DFT results

We ran LDA on Zr-doped anatase TiO<sub>2</sub> (4 Zr replacing Ti per 8 f.u.) (single SQS, zero stress, space group P21, ideal anatase axes with a ≤ b, single domain at 0 K and constant strain) (remark: the same calculation in r2SCAN+rVV10 missed its lab check; functionals disagree on how polar it is) and found that its secant permittivity along b between ±1 MV/cm is 65.9, its induced polarization ΔP<sub>b</sub> at 1 MV/cm (E ∥ b, polarity with the weaker response) is 4.52 μC/cm², its volumetric capacitive energy density at 1 MV cm⁻¹ along b, for the field sign giving the smaller induced polarization is 1.90 J/cm³, its electric-field-induced polarisation under 1 MV/cm in the more polarisable sense of the b axis is 6.99 μC/cm² and its b-axis energy storage density (ESD) at 1 MV/cm in the softer sense is 2.65 J/cm³.
We ran LDA on a (110) superlattice of perovskite SrTiO3 and BaTiO3 (1 and 1 cation planes in turn, stress-free, space group Pm, pseudocubic axes a ≤ b, single domain at 0 K and fixed strain) (remark: the same calculation in r2SCAN+rVV10 missed its lab check; seems to include a switch that may be irreversible; the cell is polar, so this may be a frozen ferroelectric's response; omits the quantum motion that keeps real SrTiO3 non-polar) and found that its cross-plane relative permittivity ε<sub>r</sub> between applied fields of ±1 MV/cm is 311, its polarization induced by 1 MV/cm (normal to the layers, in the stiffer sense) is 7.24 μC/cm², its energy density stored at 1 MV/cm (normal to the layers, in the stiffer sense) is 3.16 J/cm³, its polarization induced by 1 MV/cm (normal to the layers, in the softer sense) is 47.60 μC/cm² and its energy density stored at 1 MV/cm (normal to the layers, in the softer sense) is 3.23 J/cm³.
We ran r2SCAN+rVV10 with PBEsol's Born charges and ε∞ on the Ruddlesden-Popper phase Sr<sub>5</sub>Ti<sub>4</sub>O<sub>13</sub> ((001) film at -2% biaxial strain, space group Ccce, the ideal Ruddlesden-Popper cell's axes a ≤ b, single domain at 0 K and fixed strain) (remark: this method missed its lab check) and found that its effective out-of-plane k value over ±1 MV/cm is 71.2, its induced polarization along the film normal at E = 1 MV/cm is 6.22 μC/cm² and its out-of-plane energy storage density at 1 MV/cm is 3.07 J/cm³.
When the 4-formula-unit SrTiO<sub>3</sub> perovskite supercell with 1 Hf substituted for Ti ((111) film at -2% biaxial strain, space group P1, pseudocubic axes a ≤ b ≤ c, single domain at 0 K and fixed strain) is calculated with PBEsol (remark: the same calculation in r2SCAN+rVV10 missed its lab check; for one orientation of the dopants; seems to include a switch that may be irreversible; the cell is polar, so this may be a frozen ferroelectric's response; omits the quantum motion that keeps real SrTiO3 non-polar), the effective out-of-plane k value over ±1 MV/cm is 153, the induced polarization along the film normal at E = 1 MV/cm (stiffer bias polarity) is 9.79 μC/cm² and the volumetric energy storage density (ESD) at 1 MV/cm across the film thickness in the stiffer bias polarity is 3.69 J/cm³.
When anatase TiO2 with 1 Be for Ti and 1 O vacancy in 12 formula units (lowest arrangement found, stress-free, space group Cm, the ideal anatase cell's axes a ≤ b, single domain at 0 K and fixed strain) is calculated with LDA (remark: the same calculation in r2SCAN+rVV10 missed its lab check), the effective dielectric constant along the a axis over a ±1 MV/cm field range is 38.1, the a-axis polarisation induced by a field of 1 MV/cm is 3.29 μC/cm² and the a-axis stored energy density U at 1 MV/cm is 1.64 J/cm³.
When TiO<sub>2</sub> anatase ((100) film at +1% biaxial strain, space group Imma, the ideal anatase cell's axes, single domain at 0 K and fixed strain) is calculated with PBEsol (remark: the same calculation in r2SCAN+rVV10 missed its lab check), the effective out-of-plane k value over ±1 MV/cm is 56.4, the induced polarization along the film normal at E = 1 MV/cm is 4.91 μC/cm² and the out-of-plane energy storage density at 1 MV/cm is 2.44 J/cm³.
We ran PBEsol on a (110) superlattice of rutile TiO2 and SiO2 (1 and 3 cation planes in turn, stress-free, space group Pmm2, the ideal rutile cell's axes a ≤ b, single domain at 0 K and fixed strain) (remark: the same calculation in r2SCAN+rVV10 missed its lab check; its symmetry isn't settled; undoped rutile TiO2 comes out much too soft) and found that its cross-plane relative permittivity ε<sub>r</sub> between applied fields of ±1 MV/cm is 17.2, its induced polarization perpendicular to the layers at E = 1 MV/cm is 1.43 μC/cm² and its volumetric energy density on charging to 1 MV cm⁻¹ perpendicular to the layer planes is 0.72 J/cm³.
When Be-doped rutile TiO<sub>2</sub> (1 Be on Ti sites and 1 on interstitial sites per 8 f.u.) (configuration: lowest energy found, geometry: stress-free, space group: P1, axes: ideal rutile with a ≤ b, single domain, 0 K, fixed strain) is calculated with LDA (remark: the same calculation in r2SCAN+rVV10 missed its lab check; the rutile cell is partly reconstructed; the cell is polar, so this may be a frozen ferroelectric's response; undoped rutile TiO2 comes out much too soft), the secant permittivity along b between ±1 MV/cm is 231, the induced polarization ΔP<sub>b</sub> at 1 MV/cm (E ∥ b, polarity with the weaker response) is 16.01 μC/cm², the volumetric capacitive energy density at 1 MV cm⁻¹ along b, for the field sign giving the smaller induced polarization is 6.50 J/cm³, the electric-field-induced polarisation under 1 MV/cm in the more polarisable sense of the b axis is 24.64 μC/cm² and the b-axis energy storage density (ESD) at 1 MV/cm in the softer sense is 6.48 J/cm³.
When rutile TiO2 with 1 Ba for Ti and 2 interstitial H in 8 formula units (lowest arrangement found, stress-free, space group Cm, the ideal rutile cell's axes a ≤ b, single domain at 0 K and fixed strain) is calculated with LDA (remark: the same calculation in r2SCAN+rVV10 missed its lab check; the rutile cell is partly reconstructed; undoped rutile TiO2 comes out much too soft), the secant permittivity along b between ±1 MV/cm is 34.1, the induced polarization ΔP<sub>b</sub> at 1 MV/cm (E ∥ b, polarity with the weaker response) is 2.89 μC/cm², the volumetric capacitive energy density at 1 MV cm⁻¹ along b, for the field sign giving the smaller induced polarization is 1.43 J/cm³, the electric-field-induced polarisation under 1 MV/cm in the more polarisable sense of the b axis is 2.96 μC/cm² and the b-axis energy storage density (ESD) at 1 MV/cm in the softer sense is 1.48 J/cm³.
When a superlattice built from repeated rutile TiO<sub>2</sub>/SiO<sub>2</sub> (001) bilayers (repeated bilayer of 7 and 1 cation planes, free of stress, C2/m structure, ideal rutile basis ordered so that a ≤ b, constant-strain monodomain values at 0 K) is calculated with PBEsol (remark: the same calculation in r2SCAN+rVV10 missed its lab check; undoped rutile TiO2 comes out much too soft), the cross-plane relative permittivity ε<sub>r</sub> between applied fields of ±1 MV/cm is 146, the induced polarization perpendicular to the layers at E = 1 MV/cm is 12.83 μC/cm² and the volumetric energy density on charging to 1 MV cm⁻¹ perpendicular to the layer planes is 6.06 J/cm³.
When perovskite-type SrZrO<sub>3</sub> ((001)-oriented film under +2% biaxial strain, Pnma phase, pseudocubic axes with a ≤ b, single domain, constant strain, T = 0 K) is calculated with PBEsol (remark: not checked against measurements), the effective out-of-plane k value over ±1 MV/cm is 34.6, the induced polarization along the film normal at E = 1 MV/cm is 2.97 μC/cm² and the out-of-plane energy storage density at 1 MV/cm is 1.49 J/cm³.
When rocksalt-structured CaO (stress-free, space group Fm-3m, pseudocubic axes a ≤ b ≤ c, single domain at 0 K and fixed strain) is calculated with r2SCAN+rVV10 with PBEsol's Born charges and ε∞ (remark: not checked against measurements), the c-axis relative permittivity between −1 and +1 MV/cm is 14.2, the ΔP<sub>c</sub> at 1 MV/cm is 1.17 μC/cm² and the stored energy density ∫E dP from 0 to 1 MV/cm along c is 0.59 J/cm³.
We ran LDA on a perovskite SrTiO<sub>3</sub> supercell of 4 formula units with 1 Ti replaced by Zn and another 2 by Nb (lowest-energy configuration found, zero stress, space group P1, pseudocubic axes a ≤ b ≤ c, single-domain response at 0 K and constant strain) (remark: the same calculation in r2SCAN+rVV10 missed its lab check; seems to include a switch that may be irreversible; the cell is polar, so this may be a frozen ferroelectric's response; omits the quantum motion that keeps real SrTiO3 non-polar) and found that its effective dielectric constant along the a axis over a ±1 MV/cm field range is 127, its polarization change ΔP along a under 1 MV/cm applied in the dielectrically stiffer sense is 9.54 μC/cm², its stored energy density ∫E dP from 0 to 1 MV/cm along a, in the stiffer sense is 3.58 J/cm³, its a-axis polarisation induced by a field of 1 MV/cm in the more polarisable sense is 12.71 μC/cm² and its energy-storage density W at E = 1 MV/cm (E ∥ a, softer sense) is 4.29 J/cm³.
When Er-doped rutile TiO<sub>2</sub> with 2 Er replacing Ti and 1 O vacancy per 16 formula units (configuration: lowest energy found, geometry: stress-free, space group: P1, axes: ideal rutile with a ≤ b, single domain, 0 K, fixed strain) is calculated with r2SCAN+rVV10 with PBEsol's Born charges and ε∞ (remark: this method missed its lab check; the rutile cell can't hold a distortion that may lower it; the field probably drives it into or near another form; the cell is polar, so this may be a frozen ferroelectric's response; undoped rutile TiO2 comes out much too soft), the c-axis relative permittivity between −1 and +1 MV/cm is 194, the dielectric polarization induced by a c-axis bias of 1 MV/cm of the stiffer polarity is 10.47 μC/cm², the energy-storage density W at E = 1 MV/cm (E ∥ c, stiffer polarity) is 4.98 J/cm³, the induced dipole moment per unit volume at 1 MV/cm along +c or −c, whichever is dielectrically softer is 23.66 μC/cm² and the stored energy density at 1 MV/cm along c (softer field polarity) is 11.34 J/cm³.
We ran r2SCAN+rVV10 with PBEsol's Born charges and ε∞ on Ruddlesden-Popper Sr3Ti2O7 ((001) film at +2% biaxial strain, space group Fmm2, the ideal Ruddlesden-Popper cell's axes a ≤ b, single domain at 0 K and fixed strain) (remark: this method missed its lab check; functionals give different space groups; the cell is polar, so this may be a frozen ferroelectric's response) and found that its effective out-of-plane k value over ±1 MV/cm is 23.6, its induced polarization along the film normal at E = 1 MV/cm is 2.00 μC/cm² and its out-of-plane energy storage density at 1 MV/cm is 1.00 J/cm³.
When TiO<sub>2</sub>:Ga,Li (rutile, 1 Ga_Ti + 1 Li_i in 8 f.u.) (lowest arrangement found, stress-free, space group P-1, the ideal rutile cell's axes a ≤ b, single domain at 0 K and fixed strain) is calculated with PBEsol (remark: the same calculation in r2SCAN+rVV10 missed its lab check; undoped rutile TiO2 comes out much too soft), the secant permittivity along b between ±1 MV/cm is 157, the change in polarization along b on applying 1 MV/cm is 13.85 μC/cm² and the energy storage density at 1 MV/cm along b is 5.29 J/cm³.
We ran LDA on rocksalt MgO with 4 Mg replaced by Be in a supercell of 16 formula units (one quasi-random cell, (111) film at -1% biaxial strain, space group P1, pseudocubic axes a ≤ b ≤ c, single domain at 0 K and fixed strain) (remark: not checked against measurements; for one orientation of the dopants; r2SCAN+rVV10 misses the rise in permittivity seen in real (Be,Mg)O films) and found that its effective out-of-plane k value over ±1 MV/cm is 9.05, its induced polarization along the film normal at E = 1 MV/cm is 0.71 μC/cm² and its out-of-plane energy storage density at 1 MV/cm is 0.36 J/cm³.
When perovskite CaTiO3 with 1 Y for Ca and 1 Al for Ti in 8 formula units (one quasi-random cell, stress-free, space group P1, pseudocubic axes a ≤ b ≤ c, single domain at 0 K and fixed strain) is calculated with LDA (remark: the same calculation in r2SCAN+rVV10 missed its lab check; the cell is polar, so this may be a frozen ferroelectric's response; r2SCAN+rVV10 overestimates undoped CaTiO3's permittivity), the effective dielectric constant along the a axis over a ±1 MV/cm field range is 83.8, the polarization change ΔP along a under 1 MV/cm applied in the dielectrically stiffer sense is 7.28 μC/cm², the stored energy density ∫E dP from 0 to 1 MV/cm along a, in the stiffer sense is 3.42 J/cm³, the a-axis polarisation induced by a field of 1 MV/cm in the more polarisable sense is 7.38 μC/cm² and the energy-storage density W at E = 1 MV/cm (E ∥ a, softer sense) is 3.48 J/cm³.
We ran PBEsol on anatase TiO2 with 1 Ga for Ti and 1 Ta for Ti in 8 formula units (lowest arrangement found, stress-free, space group P-42m, the ideal anatase cell's axes a ≤ b, single domain at 0 K and fixed strain) (remark: the same calculation in r2SCAN+rVV10 missed its lab check) and found that its secant permittivity along b between ±1 MV/cm is 50.6, its change in polarization along b on applying 1 MV/cm is 4.40 μC/cm² and its energy storage density at 1 MV/cm along b is 2.19 J/cm³.
When Zr-doped anatase TiO<sub>2</sub> (2 Zr replacing Ti per 8 f.u.) (model: one quasi-random cell, geometry: stress-free, space group: P-1, axes: ideal anatase with a ≤ b, single domain, 0 K, fixed strain) is calculated with r2SCAN+rVV10 with PBEsol's Born charges and ε∞ (remark: this method missed its lab check), the effective dielectric constant along the a axis over a ±1 MV/cm field range is 92.2, the a-axis polarisation induced by a field of 1 MV/cm is 8.07 μC/cm² and the a-axis stored energy density U at 1 MV/cm is 3.91 J/cm³.
When Ge-doped rutile TiO<sub>2</sub> (1 Ge replacing Ti in 8 formula units) (commensurately strained (110) film on MoO<sub>2</sub>, single Cm domain at 0 K, indexed on the ideal rutile cell with a ≤ b, fixed-strain boundary conditions) is calculated with r2SCAN+rVV10 with PBEsol's Born charges and ε∞ (remark: this method missed its lab check; for one orientation of the dopants; undoped rutile TiO2 comes out much too soft), the effective out-of-plane k value over ±1 MV/cm is 58.2, the induced polarization along the film normal at E = 1 MV/cm is 5.07 μC/cm² and the out-of-plane energy storage density at 1 MV/cm is 2.51 J/cm³.
When S-doped anatase TiO<sub>2</sub> (1 S replacing O per 8 f.u.) (stress-free, space group P1, the ideal anatase cell's axes a ≤ b, single domain at 0 K and fixed strain) is calculated with r2SCAN+rVV10 with PBEsol's Born charges and ε∞ (remark: this method missed its lab check; functionals give different space groups; the cell is polar, so this may be a frozen ferroelectric's response), the secant permittivity along b between ±1 MV/cm is 79.0, the induced polarization ΔP<sub>b</sub> at 1 MV/cm (E ∥ b, polarity with the weaker response) is 6.76 μC/cm², the volumetric capacitive energy density at 1 MV cm⁻¹ along b, for the field sign giving the smaller induced polarization is 3.27 J/cm³, the electric-field-induced polarisation under 1 MV/cm in the more polarisable sense of the b axis is 7.06 μC/cm² and the b-axis energy storage density (ESD) at 1 MV/cm in the softer sense is 3.52 J/cm³.
When rutile TiO2 with 2 Al for Ti and 1 O vacancy in 8 formula units (lowest arrangement found, (101) film at -1% biaxial strain, space group P1, the ideal rutile cell's axes, single domain at 0 K and fixed strain) is calculated with LDA (remark: the same calculation in r2SCAN+rVV10 missed its lab check; undoped rutile TiO2 comes out much too soft), the effective out-of-plane k value over ±1 MV/cm is 57.3, the induced polarization along the film normal at E = 1 MV/cm (stiffer bias polarity) is 4.90 μC/cm² and the volumetric energy storage density (ESD) at 1 MV/cm across the film thickness in the stiffer bias polarity is 2.42 J/cm³.
We ran r2SCAN+rVV10 with PBEsol's Born charges and ε∞ on anatase TiO2 with 2 Ga for Ti and 1 W for Ti in 16 formula units (lowest arrangement found, stress-free, space group P-4m2, the ideal anatase cell's axes a ≤ b, single domain at 0 K and fixed strain) (remark: this method missed its lab check) and found that its secant permittivity along b between ±1 MV/cm is 47.0, its change in polarization along b on applying 1 MV/cm is 4.07 μC/cm² and its energy storage density at 1 MV/cm along b is 2.02 J/cm³.
We ran PBEsol on Nd-doped rutile TiO<sub>2</sub> with 2 Nd replacing Ti and 1 O vacancy per 16 formula units (configuration: lowest energy found, geometry: stress-free, space group: P1, axes: ideal rutile with a ≤ b, single domain, 0 K, fixed strain) (remark: the same calculation in r2SCAN+rVV10 missed its lab check; the rutile cell is partly reconstructed; the rutile cell can't hold a distortion that may lower it; the field probably drives it into or near another form; the cell is polar, so this may be a frozen ferroelectric's response; undoped rutile TiO2 comes out much too soft) and found that its c-axis relative permittivity between −1 and +1 MV/cm is 134, its dielectric polarization induced by a c-axis bias of 1 MV/cm of the stiffer polarity is 7.82 μC/cm², its energy-storage density W at E = 1 MV/cm (E ∥ c, stiffer polarity) is 3.80 J/cm³, its induced dipole moment per unit volume at 1 MV/cm along +c or −c, whichever is dielectrically softer is 15.71 μC/cm² and its stored energy density at 1 MV/cm along c (softer field polarity) is 9.11 J/cm³.
When Sn-doped anatase TiO<sub>2</sub> (7 Sn replacing Ti per 8 f.u.) (model: one quasi-random cell, geometry: stress-free, space group: P-42m, axes: ideal anatase with a ≤ b, single domain, 0 K, fixed strain) is calculated with PBEsol (remark: the same calculation in r2SCAN+rVV10 missed its lab check), the secant permittivity along b between ±1 MV/cm is 12.9, the change in polarization along b on applying 1 MV/cm is 1.06 μC/cm² and the energy storage density at 1 MV/cm along b is 0.53 J/cm³.
We ran LDA on perovskite-type SrSnO<sub>3</sub> (film orientation: (110), biaxial strain: 0%, space group: P-1, axes: pseudocubic with a ≤ b, single domain, fixed strain, 0 K) (remark: not checked against measurements; functionals give different space groups) and found that its effective out-of-plane k value over ±1 MV/cm is 16.3, its induced polarization along the film normal at E = 1 MV/cm is 1.35 μC/cm² and its out-of-plane energy storage density at 1 MV/cm is 0.68 J/cm³.
We ran r2SCAN+rVV10 with PBEsol's Born charges and ε∞ on Sc-doped rutile TiO<sub>2</sub> with 2 Sc replacing Ti and 1 O vacancy per 8 formula units (IrO<sub>2</sub>-clamped (101) epitaxial film, most stable arrangement identified, space group P1, ideal rutile axis convention, fixed-strain monodomain values at 0 K) (remark: this method missed its lab check; undoped rutile TiO2 comes out much too soft) and found that its effective out-of-plane k value over ±1 MV/cm is 41.9, its induced polarization along the film normal at E = 1 MV/cm (stiffer bias polarity) is 3.57 μC/cm² and its volumetric energy storage density (ESD) at 1 MV/cm across the film thickness in the stiffer bias polarity is 1.77 J/cm³.
We ran PBEsol on rutile TiO2 with 4 interstitial H and 1 Ti vacancy in 16 formula units (T = 0 K, single domain, strain fixed at the zero-stress geometry, most favorable configuration found, SG Cm, ideal rutile cell axes, a ≤ b) (remark: the same calculation in r2SCAN+rVV10 missed its lab check; functionals disagree on whether it's polar; seems to include a switch that may be irreversible; the cell is polar, so this may be a frozen ferroelectric's response; undoped rutile TiO2 comes out much too soft) and found that its c-axis relative permittivity between −1 and +1 MV/cm is 274, its dielectric polarization induced by a c-axis bias of 1 MV/cm of the stiffer polarity is 20.92 μC/cm², its energy-storage density W at E = 1 MV/cm (E ∥ c, stiffer polarity) is 8.06 J/cm³, its induced dipole moment per unit volume at 1 MV/cm along +c or −c, whichever is dielectrically softer is 27.42 μC/cm² and its stored energy density at 1 MV/cm along c (softer field polarity) is 8.16 J/cm³.
When perovskite SrHfO3 with 1 Y for Hf and 1 Ta for Hf in 8 formula units (lowest arrangement found, stress-free, space group P-1, pseudocubic axes a ≤ b ≤ c, single domain at 0 K and fixed strain) is calculated with r2SCAN+rVV10 with PBEsol's Born charges and ε∞ (remark: not checked against measurements), the effective dielectric constant along the a axis over a ±1 MV/cm field range is 36.3, the a-axis polarisation induced by a field of 1 MV/cm is 3.13 μC/cm² and the a-axis stored energy density U at 1 MV/cm is 1.56 J/cm³.
When the 4-formula-unit SrTiO<sub>3</sub> perovskite supercell with 1 Ba substituted for Sr ((110) film at -2% biaxial strain, space group Pmm2, pseudocubic axes a ≤ b, single domain at 0 K and fixed strain) is calculated with r2SCAN+rVV10 with PBEsol's Born charges and ε∞ (remark: this method missed its lab check; functionals disagree on how polar it is; for one orientation of the dopants; seems to include a switch that may be irreversible; the cell is polar, so this may be a frozen ferroelectric's response; its symmetry isn't settled; omits the quantum motion that keeps real SrTiO3 non-polar), the effective out-of-plane k value over ±1 MV/cm is 331, the induced polarization along the film normal at E = 1 MV/cm (stiffer bias polarity) is 7.08 μC/cm² and the volumetric energy storage density (ESD) at 1 MV/cm across the film thickness in the stiffer bias polarity is 3.17 J/cm³.
When rutile TiO<sub>2</sub> codoped with 1 Al_Ti and 1 Ta_Ti per 8 f.u. (lowest-energy configuration found, (001) film under -2% biaxial strain, space group Cm, ideal rutile axes with a ≤ b, single domain at 0 K and constant strain) is calculated with LDA (remark: the same calculation in r2SCAN+rVV10 missed its lab check; the cell is polar, so this may be a frozen ferroelectric's response; undoped rutile TiO2 comes out much too soft), the effective out-of-plane k value over ±1 MV/cm is 84.6, the induced polarization along the film normal at E = 1 MV/cm (stiffer bias polarity) is 7.37 μC/cm² and the volumetric energy storage density (ESD) at 1 MV/cm across the film thickness in the stiffer bias polarity is 3.67 J/cm³.